DFT results

## orthorhombic HfPtPd2 in #63, (0 0 1) facet, 4.6 Å thick film
DFT (r2SCAN) results
surface energy σ: 1.74 J m⁻²

## monoclinic Cs2KNaAu2As2 in #6
DFT (r2SCAN) results
hole eff. mass (directional harmonic avg.): 1.418 m_e

## orthorhombic Sc2Co2Zn in #71, (1 0 0) facet, 11.8 Å thick film
MGGAC results
density of states within about 0.2 eV of the Fermi energy: 0.692 states/eV per atom

## monoclinic Ti2CoIn in #12, (1 0 0) facet, 12.3 Å thick film
DFT (r2SCAN) results
mean NN distance: 2.436 Å
slab thickness d between the centres of the outermost atoms: 11.55 Å
closest atom–atom distance: 2.174 Å

## AgZnIn in P3m1
HISS results
density of states within about 0.4 eV of the Fermi energy: 0.267 states/eV per atom

## rhombohedral Mn2SSe2 in #166
DFT-LDA results
ΔEf: -0.37 eV per atom

## tetragonal Ni2CuIn in #119, (1 0 0) facet, 7.5 Å thick film
DFT (r2SCAN) results
work function φ: 4.51 eV

## tetragonal BaNbNiAs2 in #119, neutral Ba vacancy, 25 atoms/cell
DFT (PBEsol) results
density of states within about 0.4 eV of the Fermi energy: 0.595 states/eV per atom

## SnGeSb4Te8 in C2/m, sheet, 1 layer
DFT (r2SCAN) results
ionization potential (IP): 4.78 eV

## rhombohedral ZrNb3O6 in #148, Ti-on-Nb substitution, 1 of 12 replaced
hybrid DFT (HSE06) results
calculated maximum gap around the Fermi energy: 1.159 eV
calculated E_gap (HOMO-LUMO): 1.159 eV
net spin magnetisation per cell: 1 μ_B
max. atomic spin moment ms: 0.316 μ_B

## V3PtN in C2/m, (100) surface, 8.8 Å film
HSE03 results
density of states within about 0.2 eV of the Fermi energy: 0.694 states/eV per atom

## W3S7O2 in Cmmm
vdW-DF2 results
density of states within about 0.4 eV of the Fermi energy: 0.570 states/eV per atom